DFT-r2SCAN gives substitutional Mo on the Si site at the Si-terminated CoSi$_{2}$(111)/Ru(0001) coincidence interface (substituting for Si 2.5 Å from the interface plane, one solute atom per 0.86 nm², matched at 7:13 surface cells, rotated by 5.2°, Ru strained by 2% and 2%) (remark: not checked against measurements; an idealized interface, with no sites tried inside the Ru) a segregation energy from a substitutional site in bulk CoSi2 (negative if bound) of 0.20 eV.
rev-vdW-DF2 gives the reaction Cu(P(CH3)3)(acac)* + O* → Cu(P(CH3)3)* + CH3C(O)2CHC(CH3)O* on Cu(111) (acac: acetylacetonate) (remark: this method missed its lab check; the saddle is only one stage's, and another may be higher; DFT didn't follow the whole path) an activation barrier from the separately adsorbed reactants of 0.78 eV.